Computed values

Calculations on the aqueous-phase reaction in which H2O2 oxidizes the Si-H bond of a Si(GeH3)(OH)2-H cluster used to model SiGe (3 additional explicit waters, etchant concentration 1 mol L⁻¹, via a stepwise oxidation mechanism, not the lowest route located) with ωB97M-V/C-PCM//B3LYP-D4 (remark: this method missed its lab check; probably too high, as this functional overestimates saddles with a long O-O bond) yield a Gibbs free energy barrier at 25 °C (largest rise from the reactants or any preceding minimum) of 126.8 kJ mol⁻¹.
With ωB97M-V/C-PCM//B3LYP-D4, we obtain for Ge–S bond oxidation in GeH2(OH)-SGeH3 (GeS2 cluster model) by aqueous Br2 (3 extra explicit H2O, [etchant] = 1 M, multistep oxidation pathway) (remark: this method missed its lab check; the vibrations don't confirm a saddle; B3LYP-D4 and ωB97M-V disagree, so the saddle may be misplaced) a Gibbs free energy barrier at 25 °C (largest rise from the reactants or any preceding minimum) of 41.1 kJ mol⁻¹ and a log10 of the reaction rate per bond in 1/s from the Eyring equation at 25 °C with 1 M etchant of 5.6.
With PBE0-D3(BJ)/SMD//B3LYP-D4, we obtain for the aqueous cleavage of the Si-O bond of SiF-O at a corner of the cage Si4O6, whose other corners bear H (a cluster model of SiO2) by HF with H3O⁺ (3 extra explicit H2O, [preassociated etchant] = 1 M, associative mechanism) (remark: this method missed its lab check) a Gibbs free energy barrier at 25 °C (largest rise from the reactants or any preceding minimum) of 49.2 kJ mol⁻¹ and a common logarithm of the transition-state theory (TST) rate per bond per second with 1 molar pre-associated etchant at 25 °C of 4.2.
With PBE0-D3(BJ)/SMD//B3LYP-D4, we obtain for the Si-Si dimer bond cleavage step of silicon etching by aqueous HF2⁻ (modeled at SiF-Si in a cage of nine Si atoms cut from Si(100) and capped with H) (associative pathway, 3 additional explicit waters, etchant concentration 1 mol/L) (remark: this method missed its lab check) a Gibbs free energy barrier at 25 °C (largest rise from the reactants or any preceding minimum) of 67.7 kJ mol⁻¹ and a log10 of the reaction rate per bond in 1/s from the Eyring equation at 25 °C with 1 M etchant of 0.9.
With ωB97M-V/C-PCM//B3LYP-D4, we obtain for the aqueous cleavage of the Hf-O bond of Hf(OH)3-OAl(OH)2(H2O) (a cluster model of doped or mixed HfO2) by H3PO4 (3 addl. explicit H2O, 1 M etchant, alt. path (not lowest found), ligand association at the metal first) (remark: this method missed its lab check; the metal has fewer neighbors than in many solids, so may react far more easily than its film; the metal may hold too few waters; ωB97M-V's barriers on metals are below measured ones; forms with a further bridge, which can be much lower, were left out) a Gibbs free energy barrier at 25 °C (largest rise from the reactants or any preceding minimum) of 92.5 kJ mol⁻¹.
With ωB97M-V/SMD//B3LYP-D4, we obtain for the aqueous cleavage of the Si-O bond of Si(OH)3-OSO2OH (a cluster model of SiO2 in sulfuric acid) by water (3 further explicit waters, in pure water, an alternative to the lowest path found, associative path) (remark: this method missed its lab check) a Gibbs free energy barrier at 25 °C (largest rise from the reactants or any preceding minimum) of 47.1 kJ mol⁻¹.
Calculations on the aqueous cleavage of the Ge-O bond of Ge(OH)3-OH by F⁻ (3 further explicit waters, etchant at 1 mol/L, an alternative to the lowest path found, associative path) with LC-ωPBE-D3(BJ)/SMD//B3LYP-D4 (remark: this method missed its lab check) yield a Gibbs free energy barrier at 25 °C (largest rise from the reactants or any preceding minimum) of 80.3 kJ mol⁻¹.
Calculations on the scission of the Si-N bond of SiF3-NHSi(OH)3 (a Si3N4 model cluster) by OH⁻ in aqueous solution (3 extra explicit H2O, [etchant] = 1 M, associative alternative to the lowest pathway found) with ωB97M-V/SMD//B3LYP-D4 (remark: this method missed its lab check; ωB97M-V's Si-N barriers are far below those from measured etch rates) yield a Gibbs free energy barrier at 25 °C (largest rise from the reactants or any preceding minimum) of 72.4 kJ mol⁻¹.